Simulation summary

Calculations on IrSrO₃ (space group C2/c) with HSE06 yield a theoretical Eg^dir of 0.59 eV. Calculations on Pu₃Cs₂Br₈ (space group C2/m) with HSE06 yield a theoretical Eg^dir of 0.44 eV. With HSE06, we obtain for Rb2Mg3NpF12 (space group R-3m) a theoretical Eg^dir of 3.97 eV. With HSE06, we obtain for BeAg₂Br₄ (space group I-42m) a theoretical Eg^dir of 3.72 eV and a bandgap calculated with spin–orbit coupling (SOC) of 3.65 eV. Calculations on Mg3N2 (space group Ia-3) with GW (G₀W₀@r²SCAN) yield a theoretical Eg^dir of 3.29 eV, a quasi-particle pole strength at the valence band top of 0.75 and a quasiparticle residue at the bottom of the conduction band of 0.81. As measured, it has a band gap of 2.8 eV (anti-bixbyite). With HSE06, we obtain for PuPtAcO₆ (space group P-31c) a theoretical Eg^dir of 2.65 eV. With HSE06, we obtain for KSeBr₃ (space group P2₁/m) a theoretical Eg^dir of 2.89 eV and a bandgap calculated with spin–orbit coupling (SOC) of 2.74 eV. Calculations on Fe₃O₅B ludwigite (space group Pnma) with HSE06 yield a theoretical Eg^dir of 1.06 eV. Calculations on C8H16MnN6O8 (space group P21/c) with HSE06 yield a theoretical Eg^dir of 4.78 eV. With HSE06, we obtain for AuCuTe₂Se₂ (space group P2/c) a theoretical Eg^dir of 0.66 eV, a bandgap calculated with spin–orbit coupling (SOC) of 0.26 eV and a theoretical SOC-corrected minimum direct gap of 0.71 eV. With HSE06, we obtain for Rb2LiNp3O12 (space group R-3m) a theoretical Eg^dir of 2.80 eV, a bandgap calculated with spin–orbit coupling (SOC) of 2.34 eV and a theoretical SOC-corrected minimum direct gap of 2.34 eV. With r2SCAN, we obtain for UCs₄O₅ (space group I4/m) a theoretical Eg^dir of 2.34 eV and a bandgap calculated with spin–orbit coupling (SOC) of 2.06 eV. With HSE06, we obtain for GaNa₂KO₃ (space group Pnma) a theoretical Eg^dir of 4.31 eV and a bandgap calculated with spin–orbit coupling (SOC) of 4.31 eV. Calculations on U₂CuLi₃Se₆ (space group P-1) with HSE06 yield a theoretical Eg^dir of 2.04 eV. With HSE06, we obtain for TcCdBi₂O₆ (space group R3) a theoretical Eg^dir of 2.59 eV. With HSE06, we obtain for Sn₂FeBaF₈ (space group P-1) a theoretical Eg^dir of 3.45 eV and a bandgap calculated with spin–orbit coupling (SOC) of 3.41 eV. Calculations on GaZn₂AgTe₄ (space group I-42m) with HSE06 yield a theoretical Eg^dir of 1.74 eV, a bandgap calculated with spin–orbit coupling (SOC) of 1.47 eV and a theoretical SOC-corrected minimum direct gap of 1.47 eV. With HSE06, we obtain for CeSr₃Na₂S₆ (space group C2/m) a theoretical Eg^dir of 2.46 eV and a bandgap calculated with spin–orbit coupling (SOC) of 2.32 eV. With HSE06, we obtain for Sc₃OCl₇ (space group P3m1) a theoretical Eg^dir of 4.98 eV and a bandgap calculated with spin–orbit coupling (SOC) of 4.95 eV. With HSE06, we obtain for CrBiSr₂O₆ (space group C2/m) a theoretical Eg^dir of 2.01 eV and a bandgap calculated with spin–orbit coupling (SOC) of 1.97 eV. With HSE06, we obtain for C10H16ClN2S4Sb (space group P-1) a theoretical Eg^dir of 3.63 eV, a bandgap calculated with spin–orbit coupling (SOC) of 3.55 eV and a theoretical SOC-corrected minimum direct gap of 3.60 eV. Calculations on C₁₀H₁₂S₃ (space group C2/m) with r²SCAN+rVV10 yield a theoretical Eg^dir of 2.21 eV. Calculations on Na3Sc3GeO8 (space group R-3m) with HSE06 yield a theoretical Eg^dir of 4.69 eV and a bandgap calculated with spin–orbit coupling (SOC) of 4.67 eV. With GW (G₀W₀@r²SCAN), we obtain for Li3PS4 (space group Pmn21) a theoretical Eg^dir of 4.96 eV, a quasi-particle pole strength at the valence band top of 0.78 and a quasiparticle residue at the bottom of the conduction band of 0.81. Calculations on RbLiSeO3·2H2O (space group P1) with HSE06 yield a theoretical Eg^dir of 6.37 eV and a bandgap calculated with spin–orbit coupling (SOC) of 5.97 eV. With r²SCAN+rVV10, we obtain for CsPbAcSe3 (space group P21/m) a theoretical Eg^dir of 1.47 eV and a bandgap calculated with spin–orbit coupling (SOC) of 1.29 eV. With r²SCAN+rVV10, we obtain for C14H26CdN2O14S2 (space group P-1) a theoretical Eg^dir of 2.87 eV. With HSE06, we obtain for Ti₂Cs₂O₅ (space group C2/m) a theoretical Eg^dir of 5.17 eV and a bandgap calculated with spin–orbit coupling (SOC) of 5.17 eV. With HSE06, we obtain for MoZrScO₆ (space group P4₂nm) a theoretical Eg^dir of 2.07 eV. Calculations on Tl2Ag2PtO6 (space group C2/m) with HSE06 yield a theoretical Eg^dir of 1.47 eV, a bandgap calculated with spin–orbit coupling (SOC) of 1.37 eV and a theoretical SOC-corrected minimum direct gap of 1.46 eV. With r²SCAN+rVV10, we obtain for RbCuThTe3 (space group Cmcm) a theoretical Eg^dir of 1.39 eV and a bandgap calculated with spin–orbit coupling (SOC) of 1.22 eV. With GW (G₀W₀@r²SCAN), we obtain for BiGa₂AlB₄O₁₂ (space group C2) a theoretical Eg^dir of 6.56 eV, a quasi-particle pole strength at the valence band top of 0.80, a quasiparticle residue at the bottom of the conduction band of 0.84, a bandgap calculated with spin–orbit coupling (SOC) of 5.36 eV and a theoretical SOC-corrected minimum direct gap of 5.44 eV.